Calculated properties

## rhombohedral Sn7Cd2Te10 (R-3m)
r2SCAN results
density: 6.11 g/cm³
energy above competing phases: 40 meV/atom
cohesive energy: 2.79 eV/atom
states at Fermi level: 0.39 per eV per atom

## tetragonal Au4Ti4C3 (P4/mmm)
r2SCAN results
density: 11.28 g/cm³
energy above competing phases: 135 meV/atom
cohesive energy: 5.57 eV/atom
states at Fermi level: 0.35 per eV per atom

## Zn11VO12 (R3)
r2SCAN results
density: 5.55 g/cm³
energy above competing phases: 61 meV/atom
cohesive energy: 3.94 eV/atom
states at Fermi level: 0.05 per eV per atom

## ullmannite-type PdSbTe
r2SCAN results
density: 8.18 g/cm³
energy above competing phases: -34 meV/atom
cohesive energy: 3.35 eV/atom
states at Fermi level: 0.44 per eV per atom

## trigonal Zr2ScAgTe6 (P-31m)
r2SCAN results
density: 6.03 g/cm³
energy above competing phases: 11 meV/atom
cohesive energy: 4.19 eV/atom
states at Fermi level: 0.04 per eV per atom

## hexagonal Ru2Ta (P63/mmc)
r2SCAN results
density: 14.16 g/cm³
cohesive energy: 6.80 eV/atom
states at Fermi level: 0.871 per eV per atom

## monoclinic Au22Cu6K7 (C2/m)
r2SCAN results
density: 11.22 g/cm³
energy above competing phases: 51 meV/atom
cohesive energy: 3.18 eV/atom
states at Fermi level: 0.22 per eV per atom

## tetragonal Al2BiTe4 (P4/nnc)
r²SCAN+rVV10 results
density: 5.50 g/cm³
energy above competing phases: -26 meV/atom
cohesive energy: 3.33 eV/atom

## cubic AlIr (P213)
r2SCAN results
density: 13.02 g/cm³
energy above competing phases: 173 meV/atom
cohesive energy: 6.22 eV/atom
measured: AlIr (Pm-3m): density 13.709 g/cm³ (X-ray)

## rhombohedral Hf21Sc6C25 (R-3m)
PBEsol results
density: 10.81 g/cm³
energy above competing phases: 63 meV/atom
states at Fermi level: 0.22 per eV per atom

## La3Sc2Hf5N10 (C2/m), no spin
r2SCAN results
density: 9.61 g/cm³
cohesive energy: 6.81 eV/atom
states at Fermi level: 0.25 per eV per atom

## hexagonal YAl2 (yttrium dialuminide) (P63/mmc)
r2SCAN results
density: 3.91 g/cm³
energy above competing phases: 16 meV/atom
cohesive energy: 4.33 eV/atom
states at Fermi level: 0.60 per eV per atom
measured: YAl2 (Fd-3m): density 3.933 g/cm³ (X-ray density)

## orthorhombic NiLa2SrS2 (Cmcm)
r2SCAN results
density: 5.28 g/cm³
energy above competing phases: 62 meV/atom
cohesive energy: 5.03 eV/atom
states at Fermi level: 0.56 per eV per atom

## rhombohedral SnGe3O6 (R3)
r2SCAN results
density: 4.93 g/cm³
cohesive energy: 4.81 eV/atom

## monoclinic Sc2O3 (scandium(III) oxide) (C2/m)
r²SCAN+rVV10 results
density: 3.84 g/cm³
cohesive energy: 7.21 eV/atom
measured: Sc2O3 (Ia-3): density 3.86 g/cm³ (calculated theoretical (pore-free) density), cohesive energy 7.07 eV per atom (heats of formation)

## NaCo8Al6Sb2 (P4/mmm)
r2SCAN results
density: 6.28 g/cm³
energy above competing phases: 98 meV/atom
cohesive energy: 4.20 eV/atom
states at Fermi level: 0.26 per eV per atom